{"formula": "wurtzite ZnO", "sg": "P63mc", "case": "In on Zn's site next to N on O's site, charge +1, spin 1/2, about C1 symmetry, nucleus: Zn with 3 O at 1.96 to 1.99 Å and 1 N at 1.98 Å, 1.98 Å from the atom with the most spin", "xc": "DD-PBE0 on HSE06 geometries", "remark": "the isotropic part lacks core polarization", "⁶⁷Zn isotropic hyperfine interaction A_iso [MHz]": -16.5, "⁶⁷Zn anisotropic hyperfine constant b (A∥ = a + 2b) [MHz]": -2.76}